{"compound": "Sr₃O₂", "space_group": "P1̄, No. 2", "method": "r2SCAN", "density [g/cm³]": 4.00, "energy above competing phases [meV/atom]": 39, "cohesive energy [eV/atom]": 4.55, "states at Fermi level [per eV per atom]": 0.17}
{"compound": "Al₂NbO₅", "space_group": "P2, No. 3", "method": "r2SCAN", "density [g/cm³]": 4.35, "energy above competing phases [meV/atom]": 43, "cohesive energy [eV/atom]": 6.55}